Calculations on Cs2SrZnBi2 (space group P-4m2) with SevenNet-l3i5 (machine-learned potential) yield an E_f of -0.5 eV/atom.

Calculations on Ti2N2O (space group C2/m) with SevenNet-l3i5 (machine-learned potential) yield an average volume per atom of 11 Å³/atom.

With r2SCAN, we obtain for Mn5SbAs4 (space group Immm) a minimum optical phonon frequency ω_min at the Γ point (imaginary modes negative) of 53.84 cm-1.

With r2SCAN, we obtain for RbNaMg2As2 (space group P4mm) an average volume per atom of 27 Å³/atom.

With EV93, we obtain for GdCuO2 (space group P6_3/mmc) (at 4.5 GPa) a magnetic moment per atom of 1.8 μB per atom.

With HISS, we obtain for Ba2SeH2 (space group I4/mmm) (+0.5% (100) biaxial strain) a minimum optical phonon frequency ω_min at the Γ point (imaginary modes negative) of 72.41 cm-1.

Calculations on In6P4SbAs (space group Cm) (+3% (010) biaxial strain) with HSE06 yield a strain energy of 19.65 meV/atom and an average in-plane stress (tensile positive) of 3.408 GPa.

With HSE06, we obtain for ZnCdN12 (space group P1) an average volume per atom of 16 Å³/atom.

Calculations on MgLaCuP2 (space group P3m1) (-1.6% biaxial strain in the (11-20) plane) with PBEsol yield an average volume per atom of 20 Å³/atom.

With LDA, we obtain for HSbS2 (space group C2/m) an average volume per atom of 19 Å³/atom.

With HSE06, we obtain for InGa6Sb7 (space group I-4m2) a calculated band gap of 0.6 eV.

With HSE06, we obtain for Cr3W5 (space group Im-3m) a bulk elastic modulus of 311 GPa.

With HSE06, we obtain for Cd4Hg2STe5 (space group P3m1) a conduction-band effective mass of 0.06 m₀.

With PET-OMat-S (machine-learned potential), we obtain for Sc2LaNi (space group P4mm) a G_VRH of 13.58 GPa, a polycrystalline Young's modulus (Hill) of 37.46 GPa, an elastic stiffness constant C11 of 82.28 GPa, an elastic stiffness constant C12 of 33.79 GPa, an elastic stiffness constant C13 of 44.80 GPa and an elastic stiffness constant C33 of 56.61 GPa.

With PBEsol, we obtain for ZnSiN2 (space group R3m) a calculated band gap of 0.7 eV.

With PBEsol, we obtain for SrCaS2O8 (space group P-3m1) a conduction-band effective mass of 0.69 m₀.

Calculations on KRuO3 (space group P2_1/m) with PBEsol (remark: doubtful) yield an E_f of -1.2 eV/atom.

Calculations on PtTiCuAl3 (space group Pmm2) with PET-OMAD-S (machine-learned potential) yield a G_VRH of 33.56 GPa, a polycrystalline Young's modulus (Hill) of 91.50 GPa, a Poisson's ratio (Voigt–Reuss–Hill average) of 0.363, a longitudinal sound velocity vl (polycrystalline) of 4.939 km s⁻¹, a speed of sound (shear waves, polycrystal) of 2.289 km s⁻¹ and a θD from the mean sound velocity of 300.1 K.

Calculations on Zr2Sn3S7Se3 (space group P3m1) with MACE-MPA-0+D3(BJ) (machine-learned potential) yield an average volume per atom of 23 Å³/atom.

With MACE-MPA-0 (machine-learned potential), we obtain for SrCaSc4O8 (space group F-43m) an average volume per atom of 14 Å³/atom.

With HSE06, we obtain for In2GaB6 (space group R-3m) an E_f of 0.5 eV/atom.

Calculations on HfPbSi2O8 (space group I-4m2) with r2SCAN0+SOC yield an average volume per atom of 11 Å³/atom.

Calculations on CaAuHg3 (space group I4mm) with HSE06 (remark: without LO-TO splitting) yield a highest optical phonon frequency at Γ of 134 cm-1.

With SCAN, we obtain for TaTi2N3 (space group P6_3mc) (remark: doubtful: it includes the strain energy of another functional's geometry) an E_f of -1.3 eV/atom.